We ran HSE06 on Auᵢ migration in zircon-type ZrSiO₄ (path: the lowest for long-range travel along one line, charge -1) (remark: a rival form or path lies close; not checked against measurements) and found that its lowest eigenvalue of the saddle-point elastic dipole tensor relative to the orientation-averaged ground state (positive for lattice expansion) is -2.5 eV, its middle principal value of the elastic dipole difference between the transition state and the orientational average of the ground state, positive for expansion is -1.3 eV and its largest principal value of the saddle-point elastic dipole tensor relative to the orientationally averaged ground-state dipole tensor (positive for lattice expansion) is 11.6 eV. We ran PBEsol on gallium-vacancy-assisted migration of gallium-site zinc in zinc blende GaAs in No. 216 (path: the lowest for long-range travel, charge -4) (remark: the pair may not be bound; a rival form or path lies close; the same calculation in r2SCAN missed its lab check) and found that its lowest eigenvalue of the saddle-point elastic dipole tensor relative to the orientation-averaged ground state (positive for lattice expansion) is -4.0 eV, its middle principal value of the elastic dipole difference between the transition state and the orientational average of the ground state, positive for expansion is 0.5 eV and its largest principal value of the saddle-point elastic dipole tensor relative to the orientationally averaged ground-state dipole tensor (positive for lattice expansion) is 4.3 eV. We ran HSE06 on oxygen-vacancy-assisted migration of oxygen-site carbon in hafnon (HfSiO₄) (path: the lowest for long-range travel along one line, charge -2) (remark: a rival form or path lies close; not checked against measurements) and found that its lowest eigenvalue of the saddle-point elastic dipole tensor relative to the orientation-averaged ground state (positive for lattice expansion) is 5.8 eV, its middle principal value of the elastic dipole difference between the transition state and the orientational average of the ground state, positive for expansion is 9.7 eV and its largest principal value of the saddle-point elastic dipole tensor relative to the orientationally averaged ground-state dipole tensor (positive for lattice expansion) is 20.0 eV. We ran HSE06 on Auᵢ migration in sapphire (Al₂O₃) (path: the lowest for long-range travel, charge +1) (remark: not checked against measurements) and found that its lowest eigenvalue of the saddle-point elastic dipole tensor relative to the orientation-averaged ground state (positive for lattice expansion) is -10.3 eV, its middle principal value of the elastic dipole difference between the transition state and the orientational average of the ground state, positive for expansion is -1.3 eV and its largest principal value of the saddle-point elastic dipole tensor relative to the orientationally averaged ground-state dipole tensor (positive for lattice expansion) is 10.4 eV. We ran HSE06 on Sbᵢ migration in cubic BAs (path: the lowest for long-range travel, charge +1) (remark: not checked against measurements) and found that its lowest eigenvalue of the saddle-point elastic dipole tensor relative to the orientation-averaged ground state (positive for lattice expansion) is -14.5 eV, its middle principal value of the elastic dipole difference between the transition state and the orientational average of the ground state, positive for expansion is -10.3 eV and its largest principal value of the saddle-point elastic dipole tensor relative to the orientationally averaged ground-state dipole tensor (positive for lattice expansion) is 17.0 eV. We ran r²SCAN on Ptᵢ migration in MgO in No. 225 (path: the lowest for long-range travel, charge 0) (remark: not checked against measurements) and found that its lowest eigenvalue of the saddle-point elastic dipole tensor relative to the orientation-averaged ground state (positive for lattice expansion) is -5.0 eV, its middle principal value of the elastic dipole difference between the transition state and the orientational average of the ground state, positive for expansion is 0.4 eV and its largest principal value of the saddle-point elastic dipole tensor relative to the orientationally averaged ground-state dipole tensor (positive for lattice expansion) is 5.9 eV. When Agᵢ migration in rutile SnO₂ in No. 136 (path: the lowest for long-range travel along one line, charge +1) is calculated with PBEsol (remark: not checked against measurements), the lowest eigenvalue of the saddle-point elastic dipole tensor relative to the orientation-averaged ground state (positive for lattice expansion) is -0.4 eV, the middle principal value of the elastic dipole difference between the transition state and the orientational average of the ground state, positive for expansion is 1.4 eV and the largest principal value of the saddle-point elastic dipole tensor relative to the orientationally averaged ground-state dipole tensor (positive for lattice expansion) is 4.4 eV. We ran PBEsol on Gaᵢ migration in wurtzite BeO (path: the lowest for long-range travel within one plane, charge +3) (remark: not checked against measurements) and found that its lowest eigenvalue of the saddle-point elastic dipole tensor relative to the orientation-averaged ground state (positive for lattice expansion) is 0.4 eV, its middle principal value of the elastic dipole difference between the transition state and the orientational average of the ground state, positive for expansion is 3.0 eV and its largest principal value of the saddle-point elastic dipole tensor relative to the orientationally averaged ground-state dipole tensor (positive for lattice expansion) is 6.5 eV. We ran RPBE on tantalum-vacancy-assisted migration of tantalum-site tin in theta-TaN (path: the lowest for long-range travel) (remark: a rival form or path lies close; not checked against measurements) and found that its lowest eigenvalue of the saddle-point elastic dipole tensor relative to the orientation-averaged ground state (positive for lattice expansion) is -1.9 eV, its middle principal value of the elastic dipole difference between the transition state and the orientational average of the ground state, positive for expansion is 3.5 eV and its largest principal value of the saddle-point elastic dipole tensor relative to the orientationally averaged ground-state dipole tensor (positive for lattice expansion) is 15.9 eV.